Calculated properties

| Compound | Space group | Case | Functional | Remark | Result |
|---|---|---|---|---|---|
| Ta$_3$V$_3$O$_{13}$ | Cm | nitrogen replacing oxygen (N$_{O}$) (site 12 of 13), sublattice concentration 1/26 | r²SCAN | - | total spin magnetic moment of the cell 7 μB; maximum atom-resolved spin moment 1.382 μB |
| Cs$_4$HBr$_3$ | Cmmm | neutral vacant bromine site (VBr) (site 1 of 2), cell size N$_{atoms}$ = 32 | r²SCAN+D3(BJ)-ATM | - | total spin magnetic moment of the cell 1 μB; maximum atom-resolved spin moment 0.017 μB |
| GaAl$_6$As$_6$Sb | Cm | neutral vacant arsenic site (VAs) (site 3 of 6), cell size N$_{atoms}$ = 42 | r²SCAN | - | total spin magnetic moment of the cell 1 μB; maximum atom-resolved spin moment 0.109 μB |
| Al$_4$PAsSb$_2$ | I$\bar{4}$ | neutral vacant arsenic site (VAs), cell size N$_{atoms}$ = 40 | LDA | doubtful: the moment doesn't fit the electron count, so bands are partly filled on this k-mesh | total spin magnetic moment of the cell 0.561 μB; maximum atom-resolved spin moment 0.076 μB |
| chalcostibite CuSbS$_2$ | - | vanadium replacing copper, sublattice concentration 1/8 | r²SCAN | - | total spin magnetic moment of the cell 2.083 μB; maximum atom-resolved spin moment 1.980 μB |
| Al$_7$P$_5$Sb$_2$ | Cm | ruthenium replacing aluminum (RuAl) (site 1 of 7), sublattice concentration 1/21 | r²SCAN | doubtful: the moment doesn't fit the electron count, so bands are partly filled on this k-mesh | total spin magnetic moment of the cell 1.653 μB; maximum atom-resolved spin moment 0.810 μB |
| RbC$_3$O$_3$ | C2/m | neutral vacant oxygen site (VO) (site 2 of 2), cell size N$_{atoms}$ = 28 | r²SCAN | - | total spin magnetic moment of the cell 2 μB; maximum atom-resolved spin moment 0.546 μB; 50th-percentile optical transition energy 2.293 eV |
| NiAs-type BaO | P63/mmc | Gd substituting for Ba, 1 in 18 | HSE06+SOC | - | total spin magnetic moment of the cell 5.952 μB; maximum atom-resolved spin moment 6.785 μB; largest absolute orbital contribution to an atom's magnetic moment 0.011 μB |
| Sc$_7$NiI$_{12}$ | R$\bar{3}$ | neutral vacant scandium site (VSc) (10-fold site), cell size N$_{atoms}$ = 40 | r²SCAN | - | total spin magnetic moment of the cell 1 μB; maximum atom-resolved spin moment 0.514 μB |
| Sr$_4$Hf$_3$ZrO$_{12}$ | P$\bar{1}$ | arsenic replacing oxygen (AsO) (site 6 of 6), sublattice concentration 1/24 | PBEsol | - | total spin magnetic moment of the cell 1 μB; maximum atom-resolved spin moment 0.400 μB |
| KPF$_6$ | R$\bar{3}$ | oxygen replacing fluorine (OF), with 16.7% oxygen | optB88-vdW | - | total spin magnetic moment of the cell 1 μB; maximum atom-resolved spin moment 0.698 μB |
| HCrO2 | Cc | neutral Cr vacancy, 32-atom cell | optB86b-vdW+U | doubtful: the moment doesn't fit the electron count, so bands are partly filled on this k-mesh | total spin magnetic moment of the cell 1.836 μB; maximum atom-resolved spin moment 2.892 μB |
| EuHBr | P4/nmm | S substituting for Br, 1 in 8 | r²SCAN | - | total spin magnetic moment of the cell 55 μB; maximum atom-resolved spin moment 6.766 μB |
| Y$_2$Mo$_2$O$_7$ pyrochlore | - | bismuth replacing molybdenum (BiMo), sublattice concentration 1/8 | HSE06 | - | total spin magnetic moment of the cell 13 μB; maximum atom-resolved spin moment 1.649 μB |
| Mg$_5$Ni$_3$O$_8$ | R$\bar{3}$m | neutral nickel antisite on the magnesium site (NiMg) (site 1 of 3), cell size N$_{atoms}$ = 32 | TASK | - | total spin magnetic moment of the cell 14 μB; maximum atom-resolved spin moment 1.659 μB |
| Cu$_2$FeSnS$_4$ | P$\bar{4}$2m | neutral vacant iron site (VFe), cell size N$_{atoms}$ = 32 | HSE06 | - | total spin magnetic moment of the cell 5.537 μB; maximum atom-resolved spin moment 3.795 μB |